Calculated properties

tricarbonyl(2,3-dimethylbutadiene)ruthenium adsorbed on Si(100)-(2×1), with one Cl on each dimer atom, coverage 0.85 × 10¹⁴ cm⁻², molecular state
functional: RPBE-D3//r²SCAN+rVV10
remark: not checked against measurements
adsorption energy (negative if bound): -0.47 eV

reaction MoO2Cl2(g) + 4 BH3(g) → Mo(s) + 2 BH2Cl(g) + 2 BH2OH(g) + H2(g)
functional: ωB97M(2) with measured sublimation enthalpies
remark: the same calculation in ωB97M-V missed its lab check
reaction enthalpy at 298 K: -4.74 eV

gas-phase reaction Si(OEt)4 + NH3 → Si(NH2)(OEt)3 + EtOH
functional: CCSD(T)//PBE0-D3(BJ)
remark: not checked against measurements; the barrier from the reactants' complex may be much higher
activation enthalpy at 298 K (one step, from separated reactants): 123.5 kJ/mol

monoclinic HfO2, beryllium diffusing interstitially, path: the lowest for long-range travel along one line, charge +2
functional: DFT-r2SCAN
remark: a rival form or path lies close; not checked against measurements
migration barrier at a hydrostatic volume change of -1.5%: 0.657 eV
migration barrier at a hydrostatic volume change of +1.5%: 0.544 eV
migration barrier at -2% biaxial strain in the (001) plane: 0.564 eV
migration barrier at +2% biaxial strain in the (001) plane: 0.609 eV
migration barrier at -1% strain under uniaxial stress along [100]: 0.626 eV
migration barrier at +1% strain under uniaxial stress along [100]: 0.572 eV